gallium arsenide (space group F-43m), O in an interstitial site at the As core of the sessile vacancy-type Frank partial, b = 1/3⟨111⟩, ξ = ⟨110⟩, SF plane (111), best core geometry from the search, supercell length 16.0 Å per defect along the line by r²SCAN (remark: this method missed its lab check in Si) -> defect–dislocation binding energy at E_F = E_V + 0.09 eV, positive for attraction 1.56 eV, defect–dislocation binding energy at E_F = E_V + 0.85 eV, positive for attraction 1.33 eV
silicon carbide (space group P63mc), N substituting for Si at the Si core of an intrinsic (vacancy-type) Frank partial, polytype 4H, Burgers vector b = 1/4[0001], line sense ⟨11-20⟩, fault lying in (0001), best core structure located, defects 12.3 Å apart along the core by r²SCAN (remark: this method missed its lab check in Si; the core shifts or is rebuilt, so it depends on the defects' spacing) -> defect–dislocation binding energy at E_F = E_V + 0.57 eV, positive for attraction 5.71 eV, defect–dislocation binding energy at E_F = E_V + 1.74 eV, positive for attraction 5.81 eV